First-principles data

isolated slab with 12 metal-atom layers built from bulk ferroelectric Pca21 HfO2 in the (001) orientation, c as polar axis, F⁻ bound to the positive polar surface and F on O sites of the negative one, areal density 1 per 26 Å² each by one-shot HSE06 on r2SCAN+rVV10 orbitals and geometries (remark: not checked against measurements; rough, as the bare film leaves this phase) -> per-pair energy of placing charges on the bare film's surfaces by reaction with HF and elimination of H2O (negative means energetically favourable) -1.279 eV
isolated slab with 6 metal-atom layers built from bulk ferroelectric Pca21 Hf0.5Zr0.5O2 in the (001) orientation, polar axis c, Hf and Zr in alternate planes, with 2 × (O added as a peroxide) on each face per 26 Å² cell, faces named by its polarization as cut by LDA on r2SCAN+rVV10 geometries (remark: not checked against measurements; the film left that phase as it relaxed, and what it became depends on the search; rough, as the bare film leaves this phase) -> ΔE per O added as peroxide (from bare film + O2, ΔE < 0 favourable) -0.169 eV
isolated slab with 6 metal-atom layers built from bulk ferroelectric Pca21 ZrO2 in the (001) orientation, c as the polar axis, negative surface decorated with H⁺ and positive surface with OH⁻, 1 of each per 1×2 cell of area 53 Å² by HSE06 on r2SCAN+rVV10 geometries (remark: not checked against measurements; includes the effect of the field from its faces' net charge; rough, as the bare film leaves this phase) -> E(products) − E(reactants) per pair of charges put on the faces when the bare slab takes up H2O -0.796 eV